An O atom (bonded to 1 In, 1 Ga and 2 Zn; 2.83 Å from the defect) at interstitial H (charge -1; as a hydroxyl; nearest metals Ga at 2.5 Å, In at 2.6 Å, In at 2.8 Å, In at 2.8 Å and In at 3.1 Å) in low-density a-InGaZnO4 (ρ = 5.24 g/cm³) was studied in HSE06 on r²SCAN geometries (remark: such values missed their lab check; a learned potential made the glass; metals trap two of the electrons, and in HSE06 such forms are almost never as stable as charge +1), where its ¹⁷O QCC (C_Q) equals 3.36 MHz.